Calculated properties

Q: What does LDA give for PuSi₃ (space group Pm-3m, #221) (remark: not the ground state)?
A: The bulk modulus B is 117 GPa.

Task: estimate the PET-OMat-S (machine-learned potential) result for Zr₂CrTi₂Mn (space group Cmcm, #63).
Answer: bulk modulus B 117 GPa

Q: What does r2SCAN give for Ta₃Co₄Ge₂Si₂ (space group Immm, #71) (lattice parameters set to Zr₃Co₄Ge₂Si₂ values)?
A: The bulk modulus B is 152 GPa.

Task: estimate the optPBE-vdW result for CdI2-type hafnium(IV) selenide.
Answer: bulk modulus B 30 GPa

Q: What does r2SCAN give for BaCoCu₂ (space group R-3m, #166)?
A: The bulk modulus B is 56 GPa.

Q: What does PET-OMat-S (machine-learned potential) give for LaRhNiSnSb (space group P4/nmm, #129)?
A: The bulk modulus B is 103 GPa.

Task: estimate the PET-MAD-S 1.6 (machine-learned potential) result for Cu₃AsTe₄ (space group Pmn2₁, #31).
Answer: bulk modulus B 53 GPa

Task: estimate the r2SCAN result for ScPdLiAl (space group F-43m) (on the lattice of ScNiLiAl).
Answer: bulk modulus B 141 GPa

Task: estimate the PET-OMat-S (machine-learned potential) result for Mo₃Si₂ (space group P4/mbm, #127).
Answer: bulk modulus B 215 GPa

Q: What does SevenNet-0 (machine-learned potential) give for MgRhF₆ (space group P3, #143)?
A: The bulk modulus B is 21 GPa.

Q: What does r2SCAN give for ScPd₃B (space group Pm-3m, #221) (lattice parameters set to LaPd₃B values)?
A: The bulk modulus B is 84 GPa.

Q: What does PBEsol give for VNi5 (space group C2/m)?
A: The bulk modulus B is 240 GPa.

Q: What does PET-OMat-S (machine-learned potential) give for CoIrAl (space group F-43m, #216)?
A: The bulk modulus B is 151 GPa.

Task: estimate the PET-OMat-S (machine-learned potential) result for RuNi2Cu2Al5 (space group P4mm).
Answer: bulk modulus B 146 GPa

Q: What does PBEsol give for IrCoZn6 (space group Pmm2)?
A: The bulk modulus B is 151 GPa.

Task: estimate the PBEsol result for CaLaLiSSe₂ (space group Cmcm, #63).
Answer: bulk modulus B 47 GPa

Task: estimate the EAM (force field) result for Ni3Fe (space group P63/mmc).
Answer: bulk modulus B 241 GPa

Experimentally, unstrained FeBr2 (P-3m1) has a bulk modulus of 21.7 GPa.
Q: What does rVV10 give for ferrous bromide (space group C2/m, #12) (lattice parameters set to MnBr₂ values)?
A: The bulk modulus B is 18 GPa.

Q: What does PET-OMAD-S (machine-learned potential) give for TaPb₂ (space group Fddd, #70)?
A: The bulk modulus B is 94 GPa.

Q: What does MACE-MPA-0 (machine-learned potential) give for WPt₂Co (space group Cmcm, #63)?
A: The bulk modulus B is 293 GPa.

Q: What does r2SCAN give for IrRh₆Cd (space group P4/mmm, #123) (lattice parameters set to IrRh₆Zn values)?
A: The bulk modulus B is 312 GPa.

Q: What does SevenNet-l3i5 (machine-learned potential) give for La₄SiGe₃ (space group Cm, #8)?
A: The bulk modulus B is 60 GPa.

Task: estimate the PET-MAD-S 1.6 (machine-learned potential) result for MgLi₂SiS₄ (space group I-42m, #121).
Answer: bulk modulus B 46 GPa

Q: What does MACE-MPA-0 (machine-learned potential) give for In3GaP2Bi2 (space group Amm2)?
A: The bulk modulus B is 45 GPa.